At the PBEsol level, Sr4PbS5 (strontium lead sulfide) (space group I4/m, tetragonal) shows an elastic Debye temperature of 299.2 K.

According to r2SCAN, Ba4Mo2SO7 (space group C2/m) has a volume of 17 Å³/atom.

According to PET-MAD-S 1.6 (machine-learned potential), Ti3Pd3SiGe2 (space group P-62m) has a shear modulus (Hill average) of 74.83 GPa, a Young's modulus (Hill average) of 194.1 GPa, an elastic constant C11 of 257.2 GPa, an elastic constant C12 of 97.20 GPa, an elastic constant C13 of 126.1 GPa and an elastic constant C33 of 218.3 GPa.

According to r2SCAN+D4, LuInO3 (lutetium indium oxide) (space group Pnma, orthorhombic) has an energy of formation of -2.8 eV/atom.

At the PBEsol level, SiGeN4 (space group P21/c, monoclinic) shows a volume of 8 Å³/atom.

According to r2SCAN+SOC, titanium-site scandium in Ti-Mo compound TiMo3 (space group Fm-3m, cubic) (sublattice concentration 1/8) has a density of states within about 0.4 eV of the Fermi level of 0.823 states/eV per atom.

At the r2SCAN level, the Sn2Si5C (010) surface (space group Cm, monoclinic) (7.7-Å-thick slab) shows a calculated band gap of 0.0 eV.

According to PBEsol, a (010)-oriented film of Sc2NiAs (scandium nickel arsenide) (thickness ≈ 9 Å, indices referred to the ordered cell) (remark: doubtful: the cells may be in different spin or electronic states, so their differences needn't come from the stated change) has a work function of 3.9 eV.

At the PBEsol level, oxygen-site nitrogen (site 2 of 4) in Ba3ZrTa2O9 (barium zirconium tantalum oxide) (space group P4/mmm, tetragonal) (sublattice concentration 1/18) shows a density of states within about 0.4 eV of the Fermi level of 0.179 states/eV per atom.

According to optB86b-vdW, palladium-site nickel in Hf-Pd-Cu compound Hf2PdCu2 (space group P4/mbm, tetragonal) (sublattice concentration 1/6) (remark: doubtful: it includes the strain energy of another functional's geometry) has a substitution energy of 1.0 eV.

At the PBEsol level, the Mg-La-Al compound MgLa3Al2 (space group P4/mmm, tetragonal) shows a density of states within about 0.4 eV of the Fermi level of 0.754 states/eV per atom.

According to LDA, ZrTi3N2 (space group Amm2) has a density of states within about 0.4 eV of the Fermi level of 0.556 states/eV per atom.

According to SevenNet-0 (machine-learned potential), a neutral germanium-site vacancy (site 3 of 3) in SnGe3Si6 (space group Imm2, orthorhombic) (30-atom host supercell, chemical potentials taken from the elemental phases) (remark: doubtful: a label or description may not fit the structure that was computed) has a defect formation energy of 0.9 eV.

At the PBEsol level, oxygen-site selenium (site 4 of 11) in Bi4Ta2O11 (bismuth tantalum oxide) (space group P-1, triclinic) (sublattice concentration 1/22) shows a substitution energy of 3.3 eV.

At the PBEsol level, K substituting for Rb in RbBaRhF6 (space group F-43m) (1 in 4) shows a calculated widest gap near the Fermi level of 2.138 eV and a calculated gap between filled and empty levels of 2.138 eV.

According to r2SCAN, Sc5SiTe5 (space group C2/m, monoclinic) has a lattice constant a of 12.98 Å, a lattice constant b of 5.806 Å, a lattice constant c of 8.177 Å, a density of 5.068 g/cm³, a mean distance to the nearest neighbour of 2.812 Å and a β of the conventional cell of 108.7 °.

According to r2SCAN, a (110)-oriented surface of Pt-Au compound PtAu (space group P4/nmm, tetragonal) (7.9-Å-thick slab) has a work function of 5.4 eV.

At the r2SCAN level, a neutral zinc-on-mercury antisite defect (site 2 of 2) in Cd5Hg2ZnS8 (cadmium mercury zinc sulfide) (space group Cm, monoclinic) (48-atom host supercell, chemical potentials taken from the elemental phases) shows a defect formation energy of -1.4 eV.

At the LDA level, the ZrTiAs2Te2 (100) surface (space group Imm2, orthorhombic) (7.2-Å-thick slab) (remark: doubtful: it includes the strain energy of another functional's geometry) shows a surface energy of 1.3 J/m2.

According to HSE06, Cd5Zn2S4Se3 (space group R3m, rhombohedral) has a lattice constant a of 4.135 Å and a lattice constant c of 71.74 Å.

At the HSE06 level, a (10-10)-oriented surface of Y-Pd-Zn compound Y3Pd2Zn (space group P-3m1, trigonal) (12.8-Å-thick slab) shows a density of states within about 0.2 eV of the Fermi level of 0.524 states/eV per atom.

At the MACE-MPA-0 (machine-learned potential) level, a (100)-oriented surface of Sr2CoTcO6 (strontium cobalt technetium oxide) (space group I4/m, tetragonal) (5.5-Å-thick slab) (remark: not the ground state) shows a surface energy of 0.8 J/m2.

At the r2SCAN-L level, tungsten-site antimony (site 1 of 2) in NbW3Se8 (niobium tungsten selenide) (space group Imm2, orthorhombic) (sublattice concentration 1/6) shows a density of states within about 0.4 eV of the Fermi level of 0.229 states/eV per atom.

According to HSE06, RaHfS3 (space group Amm2) has a calculated widest gap near the Fermi level of 1.443 eV and a calculated gap between filled and empty levels of 1.443 eV.